## wurtzite-type GaN with indium substituted on 33.3% of the cation sites, zero external stress, random alloy modelled by one Ga32In16N48 SQS
DFT-HSE06 results
remark: not checked against measurements
thickness coupling coefficient kt²: 2.5 %

## a free-standing (110) film of 6 cation layers cut from tetragonal (P42/nmc) ZrO2, indexed on a 3.6 × 3.6 × 5.2 Å cell, 2×1 cell, bare, held to its symmetry
r2SCAN+rVV10 results
remark: not checked against measurements
parent bulk phase energy with the monoclinic (P21/c) bulk set to zero: 60.9 meV per cation